Q: What does MACE-MPA-0 (machine-learned potential) give for RbLi2YCl6 (R-3)?
A: The shear modulus (Hill average) is 6.74 GPa, the Young's modulus (Hill average) is 17.33 GPa, the elastic constant C11 is 28.58 GPa, the elastic constant C12 is 8.69 GPa, the elastic constant C13 is 6.53 GPa and the elastic constant C33 is 21.45 GPa.

Q: What does HSE06 hybrid DFT give for an O_{F} center in ordered Sr0.5Ca0.5F (R-3m) (12.5% O) (remark: doubtful: the average over energy may be far from the value at the Fermi level itself, and can even change the other way)?
A: The density of states within about 0.4 eV of the Fermi level is 0.218 states/eV per atom.

Task: estimate the r2SCAN+D3(BJ) result for ScTaO4 (P2/m).
Answer: onset of strong absorption (10 per μm) 4.669 eV, reflectance at 589 nm 13.71 %, refractive index at 589 nm 2.176, extinction coefficient at 589 nm 0.000, refractive index at 193 nm 2.156 and extinction coefficient at 193 nm 1.132

Q: What does DFT-LDA give for a 2D sheet of nickel selenide (R-3m) (1 layer)?
A: The cleavage energy is 0.46 J/m².

Task: estimate the r2SCAN meta-GGA result for KCrSeTe (R3m).
Answer: lattice constant a 3.989 Å and lattice constant c 23.08 Å

Q: What does MACE-MPA-0 (machine-learned potential) give for a neutral Ti vacancy in TiTe2 (R-3m) (36-atom cell, Ti-rich) (remark: doubtful: it includes the strain energy of another functional's geometry)?
A: The formation energy is 3.46 eV.

Task: estimate the HSE06 hybrid DFT result for TlHfS2F (P2_1/m).
Answer: calculated band gap 2.22 eV

Q: What does r2SCAN+rVV10 give for Zr2Ni2InSb (I-42d) (remark: doubtful: it includes the strain energy of another functional's geometry)?
A: The formation energy is -0.73 eV per atom.

Q: What does HSE06 hybrid DFT give for a neutral Co_{Al} center (11-fold site) in Sc3Co2Al4 (P-6) (27-atom cell)?
A: The density of states within about 0.4 eV of the Fermi level is 0.449 states/eV per atom, the spin polarisation near the Fermi level is -14.44 %, the net spin moment of the cell is 3.914 μB and the largest spin moment on one atom is 1.744 μB.

Q: What does DFT (PBEsol) give for a Si_{Ge} center (site 2 of 3) in HoCr6Ge6 (P6/mmm) (16.7% Si)?
A: The lattice constant a is 5.018 Å, the lattice constant c is 8.174 Å, the mean distance from the doped site to its 6 nearest neighbours is 2.481 Å and the change in volume per atom is -1.053 %.

Q: What does r2SCAN meta-GGA give for a Pd8AuSn2(100) slab (C2/m) (13.3 Å film)?
A: The surface energy is 1.35 J/m².

Q: What does r2SCAN meta-GGA give for Nb3MnS6 (P6_322)?
A: The lattice constant a is 5.823 Å and the lattice constant c is 12.56 Å.
In the lab, Nb3MnS6 (P6322) shows a = 5.782, c = 12.629 Å (ordered 2s-NbS2 superstructure, X-ray powder diffraction).

Q: What does r2SCAN meta-GGA give for MgYAl (P63/mmc)?
A: The density of states within about 0.2 eV of the Fermi level is 0.295 states/eV per atom.

Task: estimate the r2SCAN+D3(BJ)-ATM result for a neutral O vacancy (next to 1 Pt and 2 Sn) in a sheet of SnPtO4 (36-atom cell).
Answer: calculated widest gap near the Fermi level 2.001 eV and calculated gap between filled and empty levels 2.001 eV

Task: estimate the vdW-DF-cx result for Ti3CrCN3 (R3m).
Answer: density of states within about 0.4 eV of the Fermi level 0.385 states/eV per atom, spin polarisation near the Fermi level 2.95 % and largest spin moment on one atom 2.178 μB

Task: estimate the r2SCAN meta-GGA result for ordered Ba0.5Ca0.5TaO3 (P4/mmm).
Answer: lattice constant a 4.043 Å and lattice constant c 8.076 Å

Task: estimate the DFT (PBEsol) result for a neutral v_{Rh} center (site 1 of 3) in Ba2Rh5Ge4 (Fmmm) (33-atom cell).
Answer: density of states within about 0.4 eV of the Fermi level 0.419 states/eV per atom

Q: What does r2SCAN meta-GGA give for the (001) surface of Ni3P (Cmcm) (6.6 Å film)?
A: The density of states within about 0.2 eV of the Fermi level is 0.682 states/eV per atom.

Q: What does HSE06 hybrid DFT give for Mg2Sc3Ag (P4/mmm)?
A: The density of states within about 0.4 eV of the Fermi level is 0.667 states/eV per atom.

Task: estimate the r2SCAN meta-GGA result for zinc diarsenide (P2_1/c).
Answer: calculated smallest direct gap 0.519 eV
As measured, it has a band gap of 0.9 eV (298 K).

Task: estimate the r2SCAN meta-GGA result for a neutral v_{Al} center (site 3 of 3) in InAl5As6 (P1) (36-atom cell, from the pure elements).
Answer: formation energy 4.63 eV

Q: What does HISS give for a Zn_{In} center in La3InGe (Fmmm) (1 in 6)?
A: The density of states within about 0.4 eV of the Fermi level is 0.601 states/eV per atom.

Task: estimate the r2SCAN meta-GGA result for a PdAu4Ag3(100) slab (I4/mmm) (10.1 Å film).
Answer: surface energy 1.11 J/m²

Q: What does HSE06 hybrid DFT give for Cs4AuBr3 (Cmmm)?
A: The calculated band gap is 3.91 eV.